First-principles data

According to rev-vdW-DF2, the band of the Ge-Si stretch of SiH2 bonded to C and Ge (one mode per cell) at the reacting site after the step SiH3CH3(g) → SiH2CH3* + H* (at the two atoms of one dimer (bare Ge and bare Ge)) on Si(001)-2×1 with all other surface sites capped by H (2.4 nm² cell) (remark: not checked against measurements; the product may have lower forms) has an IR intensity per cell with the field normal to the surface of 0.0 km/mol. According to DFT (PBEsol), the band of the symmetric C-H stretch of CH3 bonded to N (4 modes per cell) at the reacting site after the step O-H* + SiMe2(NMe2)2 → O-SiMe(NMe2)2* + CH4 on α-cristobalite SiO2(101) with 4.9 single silanols per nm² (1.6 nm² cell) (remark: not checked against measurements; the product may have lower forms; rough, from few k-points) has an IIR per cell (in-plane, x + y) of 150 km/mol.